First-principles data

## S6 Se4 Sn3 Ta2 in P3m1, at 0.5 GPa
hybrid DFT (HSE06) results
mean density of states in a window of roughly ±0.4 eV centred on E_F: 0.210 states/eV per atom

## C26H10N4 in P-1, at 4 GPa
PET-OMat-S+D3(BJ) (machine-learned potential) results
remark: without LO-TO splitting
top zone-centre optical mode: 3182 1/cm

## Cd1 Se5 Sn4 in I4/m
DFT-PBEsol results
unit cell dimension a: 9.295 Å
c: 5.908 Å
volumetric mass density: 6.390 g/cm³
average nearest-neighbour interatomic distance: 2.872 Å
d_min(Sn–first shell): 2.914 Å
longest Sn bond length in the first coordination shell: 3.079 Å

## Hf1 Ni4 V1 in Pmmn
DFT (r2SCAN) results
mean density of states in a window of roughly ±0.4 eV centred on E_F: 0.665 states/eV per atom

## Co4Pd3Pt2 in C2/m
hybrid DFT (HSE06) results
magnetic moment: 1.11 μ_B/atom

## pseudobrookite-type magnesium dititanate, +3.6% shear strain between [010] and [100]
hybrid DFT (HSE06) results
computed energy gap: 4.43 eV
lab value: unstrained MgTi2O5 (Cmcm): band gap 3.6 eV (298 K)

## La3 Mg3 Ni1 Pd2 in P-62m
PET-OMat-S (machine-learned potential) results
G_Hill: 18.97 GPa
E_VRH: 51.19 GPa
single-crystal elastic constant C11: 73.10 GPa
single-crystal elastic constant C12: 41.61 GPa
single-crystal elastic constant C13: 50.85 GPa
single-crystal elastic constant C33: 81.25 GPa

## C3 Mo2 Ta4 in P3m1, on the lattice of Ta4Cr2C3
TASK results
remark: doubtful: the average over energy may be far from the value at the Fermi level itself, and can even change the other way
mean density of states in a window of roughly ±0.2 eV centred on E_F: 0.283 states/eV per atom